r2SCAN+rVV10 run on Ba3Ge2Se7 in P21/c, (100) surface finished: surface energy σ = 0.43 J/m²
r2SCAN meta-GGA run on Tl2WO4 in P-3m1, (11-22) surface (remark: perhaps lowered by a distortion) finished: surface energy σ = 0.18 J/m²
r2SCAN meta-GGA run on Sc5SbTe4 in I4/m, no. 87, (310) surface finished: surface energy σ = 0.45 J/m²
r2SCAN meta-GGA run on Ta2V3Os in P6_3/mmc, no. 194, (21-30) surface finished: surface energy σ = 3.25 J/m²
r2SCAN meta-GGA run on Y6InSi2 in Immm, (031) surface finished: surface energy σ = 1.21 J/m²
r2SCAN meta-GGA run on Lu3Al5O12 in Ia-3d, (100) surface finished: surface energy σ = 2.00 J/m²
r2SCAN+rVV10 run on BaGeTeO6 in P312, no. 149, (10-11) surface (remark: may be polar) finished: surface energy σ = 1.04 J/m²
r2SCAN meta-GGA run on PbCu16Cd7Si8Se24S8 in Cm, no. 8, (110) surface (remark: may be polar) finished: surface energy σ = 0.50 J/m²